Relaxed structures from a DFT study of the reaction CH3CH2I* → CH2CH2I* + H* on Ir(111) precovered with 7.8 Cl per nm²

They can include metastable forms and reference structures, such as a clean host or a free molecule. Learned potentials proposed many of the starting structures, and made any amorphous part.

A slab (Cl8Ir96), relaxed in rev-vdW-DF2 with the first 64 atoms held:
104
Lattice="10.9144 0 0 -5.4572 9.4522 0 0 0 32.5" pbc="T T F"
Ir 1.364 0.788 6
Ir 4.093 0.788 6
Ir 6.822 0.788 6
Ir 9.55 0.788 6
Ir 0 3.151 6
Ir 2.729 3.151 6
Ir 5.457 3.151 6
Ir 8.186 3.151 6
Ir -1.364 5.514 6
Ir 1.364 5.514 6
Ir 4.093 5.514 6
Ir 6.822 5.514 6
Ir -2.729 7.877 6
Ir 0 7.877 6
Ir 2.729 7.877 6
Ir 5.457 7.877 6
Ir 0 0 8.228
Ir 2.729 0 8.228
Ir 5.457 0 8.228
Ir 8.186 0 8.228
Ir -1.364 2.363 8.228
Ir 1.364 2.363 8.228
Ir 4.093 2.363 8.228
Ir 6.822 2.363 8.228
Ir -2.729 4.726 8.228
Ir 0 4.726 8.228
Ir 2.729 4.726 8.228
Ir 5.457 4.726 8.228
Ir -4.093 7.089 8.228
Ir -1.364 7.089 8.228
Ir 1.364 7.089 8.228
Ir 4.093 7.089 8.228
Ir 0 1.575 10.456
Ir 2.729 1.575 10.456
Ir 5.457 1.575 10.456
Ir 8.186 1.575 10.456
Ir -1.364 3.938 10.456
Ir 1.364 3.938 10.456
Ir 4.093 3.938 10.456
Ir 6.822 3.938 10.456
Ir -2.729 6.301 10.456
Ir 0 6.301 10.456
Ir 2.729 6.301 10.456
Ir 5.457 6.301 10.456
Ir -4.093 8.665 10.456
Ir -1.364 8.665 10.456
Ir 1.364 8.665 10.456
Ir 4.093 8.665 10.456
Ir 1.364 0.788 12.684
Ir 4.093 0.788 12.684
Ir 6.822 0.788 12.684
Ir 9.55 0.788 12.684
Ir 0 3.151 12.684
Ir 2.729 3.151 12.684
Ir 5.457 3.151 12.684
Ir 8.186 3.151 12.684
Ir -1.364 5.514 12.684
Ir 1.364 5.514 12.684
Ir 4.093 5.514 12.684
Ir 6.822 5.514 12.684
Ir -2.729 7.877 12.684
Ir 0 7.877 12.684
Ir 2.729 7.877 12.684
Ir 5.457 7.877 12.684
Ir 0.014 0.003 14.871
Ir 2.732 0.001 14.943
Ir -1.365 2.376 14.889
Ir 1.371 2.351 14.95
Ir 6.83 2.369 14.941
Ir 0.01 4.72 14.87
Ir -4.082 7.072 14.886
Ir -1.361 7.089 14.863
Ir 1.365 7.084 14.874
Ir 4.099 7.072 14.891
Ir 0.001 9.447 14.939
Ir 2.73 9.451 14.899
Ir 4.086 2.37 14.955
Ir -2.727 4.723 14.951
Ir 2.738 4.72 14.953
Ir 5.463 4.712 14.971
Ir 0.012 6.303 17.002
Ir 4.094 8.649 16.997
Ir -0.005 1.563 17.07
Ir 5.476 1.554 17.083
Ir 8.179 1.573 17.089
Ir 1.361 3.945 17.09
Ir -1.339 3.963 17.078
Ir -2.688 6.303 17.077
Ir 2.709 6.31 17.088
Ir 5.478 6.285 17.083
Ir -4.092 8.662 17.056
Ir -1.339 8.658 17.106
Ir 1.358 8.668 17.108
Ir 2.732 1.554 17.165
Ir 4.09 3.943 17.169
Ir 6.846 3.926 17.168
Cl 9.516 1.204 19.083
Cl 0.064 4.238 19.12
Cl -1.794 7.366 19.123
Cl 2.036 7.529 19.147
Cl 5.723 7.67 19.057
Cl 3.9 4.298 19.434
Cl 2.546 1.334 19.452
Cl 7.14 3.939 19.455
